DFT results

HfO2: monoclinic HfO2 with 2 O added, in charge state −2, structure 028ea2 by r²SCAN → E − E$_{initial}$ -0.44 eV
Si: silicon with 3 B added and 4 Si removed, in charge state −1, structure d7fa20 by r²SCAN → E − E$_{initial}$ -1.23 eV
SiO2: α-quartz with 1 O and 1 H added, in charge state +1, structure f11fc7 by PBEsol → E − E$_{initial}$ -0.10 eV
InP: the InP(110) surface with 2 O and 4 H added, and 1 P removed, structure 96f655 by PBEsol → E − E$_{initial}$ -0.30 eV
defect complex formed in monoclinic ZrO$_{2}$ by adding 2 Al and 1 O and removing 2 Zr (−1 charge state, configuration 113915) by PBEsol → E − E$_{initial}$ 0.07 eV
Ge: the Ge(001) surface with 1 Cl, 1 Ge, 1 S and 2 H added, structure 3ece2c by PBEsol → E − E$_{initial}$ -2.93 eV
C: diamond with 1 B and 1 S added, and 4 C removed, structure 9fc1a3 by PBEsol → E − E$_{initial}$ -0.43 eV
GaN: GaN with 2 C added and 1 N removed, structure 938499 by PBEsol → E − E$_{initial}$ -0.59 eV
BN: monolayer hexagonal BN with 2 C and 2 O added, structure 8c1e93 by PBEsol → E − E$_{initial}$ 3.76 eV
SiC: 4H-SiC with 2 N and 1 H added, and 3 C removed, in charge state +1, structure 554d36 by PBEsol → E − E$_{initial}$ -2.22 eV
AlN: AlN with 1 C, 2 Sc and 1 H added, and 2 Al and 1 N removed, in charge state +1, structure 1289a7 by PBEsol → E − E$_{initial}$ -1.09 eV
Al2O3: α-Al2O3 with 1 O and 1 H added, in charge state −1, structure 6d7784 by r²SCAN → E − E$_{initial}$ -0.35 eV
WSe2: monolayer WSe2 with 2 O and 1 H added, and 1 Se removed, structure e5769d by PBEsol → E − E$_{initial}$ -2.48 eV
Ru: the Ru(0001) surface with 4 Cl added, structure 42539f by PBEsol → E − E$_{initial}$ -3.22 eV
MoS2: monolayer MoS2 with 1 Cl, 1 N and 1 H added, and 1 S removed, structure f4a218 by PBEsol → E − E$_{initial}$ -5.43 eV
MgO: MgO with 4 H added and 1 Mg removed, in charge state +2, structure f73ce2 by r²SCAN → E − E$_{initial}$ -2.00 eV